Calculated properties

Task: estimate the optB86b-vdW result for Ge$_{2}$SeS (P2$_{1}$/m, no. 11).
Answer: ρ$_{calc}$ 4.77 g/cm^3 and energy above the convex hull of competing phases 24 meV/atom

Task: estimate the r2SCAN result for Mo2CuGa2Al3 (P-4m2).
Answer: ρ$_{calc}$ 6.88 g/cm^3, cohesive energy 4.25 eV per atom and DOS(E$_{F}$) 0.091 per eV per atom

Q: What does r2SCAN give for Be5O2N2 (P63/mmc)?
A: The ρ$_{calc}$ is 2.82 g/cm^3, the energy above the convex hull of competing phases is 54 meV/atom and the cohesive energy is 5.75 eV per atom.

Task: estimate the r2SCAN result for CsLa2AgHgTe5 (P2_1/c, monoclinic).
Answer: ρ$_{calc}$ 6.02 g/cm^3, energy above the convex hull of competing phases 39 meV/atom and cohesive energy 3.54 eV per atom

Q: What does r2SCAN+D4 give for As2Te2Se (P21/c)?
A: The ρ$_{calc}$ is 5.43 g/cm^3 and the energy above the convex hull of competing phases is 8 meV/atom.

Q: What does r2SCAN+rVV10 give for Cs$_{2}$Ba$_{4}$Zn$_{5}$Sn$_{29}$ (R3, no. 146)?
A: The ρ$_{calc}$ is 5.90 g/cm^3, the energy above the convex hull of competing phases is -5 meV/atom and the cohesive energy is 3.31 eV per atom.

Q: What does r2SCAN+rVV10 give for Si$_{3}$As$_{4}$O$_{12}$ (C2, no. 5)?
A: The ρ$_{calc}$ is 3.48 g/cm^3 and the cohesive energy is 5.25 eV per atom.

Q: What does r2SCAN give for Ti10Ta5C12 (R3)?
A: The ρ$_{calc}$ is 8.28 g/cm^3, the energy above the convex hull of competing phases is 18 meV/atom, the cohesive energy is 7.51 eV per atom and the DOS(E$_{F}$) is 0.128 per eV per atom.

Q: What does r2SCAN give for VB$_{2}$AsO$_{8}$ (P$\bar{4}$, no. 81)?
A: The ρ$_{calc}$ is 3.11 g/cm^3, the energy above the convex hull of competing phases is 16 meV/atom and the cohesive energy is 5.66 eV per atom.

Q: What does r2SCAN+rVV10 give for InBi$_{9}$Sb$_{2}$ (P$\bar{3}$m1, no. 164)?
A: The ρ$_{calc}$ is 9.56 g/cm^3, the energy above the convex hull of competing phases is 72 meV/atom, the cohesive energy is 2.56 eV per atom and the DOS(E$_{F}$) is 0.53 per eV per atom.

Task: estimate the r2SCAN+U result for CaTiO2 (P63/mmc).
Answer: ρ$_{calc}$ 4.43 g/cm^3 and energy above the convex hull of competing phases 210 meV/atom

Q: What does r2SCAN give for LiSi$_{11}$B$_{6}$ (P$\bar{1}$, no. 2)?
A: The ρ$_{calc}$ is 2.29 g/cm^3, the energy above the convex hull of competing phases is 223 meV/atom and the cohesive energy is 4.88 eV per atom.

Q: What does r2SCAN give for AlHO (Cmmm, no. 65)?
A: The ρ$_{calc}$ is 2.84 g/cm^3, the energy above the convex hull of competing phases is 98 meV/atom and the cohesive energy is 4.69 eV per atom.

Task: estimate the r2SCAN result for CrNbO$_{4}$ (P2/c, no. 13).
Answer: ρ$_{calc}$ 4.83 g/cm^3, energy above the convex hull of competing phases 48 meV/atom and cohesive energy 6.22 eV per atom

Q: What does r2SCAN give for Rh$_{2}$PdIn$_{3}$Ge$_{4}$ (I4/mmm, no. 139)?
A: The ρ$_{calc}$ is 8.54 g/cm^3, the energy above the convex hull of competing phases is 32 meV/atom, the cohesive energy is 4.12 eV per atom and the DOS(E$_{F}$) is 0.23 per eV per atom.

Q: What does r2SCAN give for PbThTe3 (Fddd)?
A: The ρ$_{calc}$ is 6.67 g/cm^3, the energy above the convex hull of competing phases is 5 meV/atom and the cohesive energy is 4.16 eV per atom.